formula, space group, case, method, remark, result, measured
fcc copper, -, -, AM05, -, average DOS within approximately ±0.2 eV of the Fermi level 0.295 states/eV per atom; avg. Fermi velocity v_F 10.99 10⁵ m/s; Voigt–Reuss–Hill shear modulus 60.38 GPa; VRH-averaged elastic modulus E 161.3 GPa; elastic stiffness c11 204.3 GPa; elastic stiffness c12 143.7 GPa, "shear modulus 46 GPa (fcc), Young's modulus 125 GPa (fcc, 298 K), C11 176 GPa (single crystal, 0 K), C12 122 GPa (cubic, 298 K)"
Ta3CN2, "Amm2, No. 38", biaxially strained by +1.5% in the (010) plane, revPBE, "doubtful: the average over energy may be far from the value at the Fermi level itself, and can even change the other way", average DOS within approximately ±0.2 eV of the Fermi level 0.220 states/eV per atom, -